Simulation summary

Crystal, Space group, Case, Functional, Remark, Surface formation energy [J m-2]
CuAu2Te4, C2/m, "(110) surface, 7.9-Å-thick slab", DFT-LDA, doubtful: it includes the strain energy of another functional's geometry, 0.50
Co3PdNi, R3m, "(11-20) surface, 5.1 Å film", r2SCAN meta-GGA, doubtful: it includes the strain energy of another functional's geometry, 2.05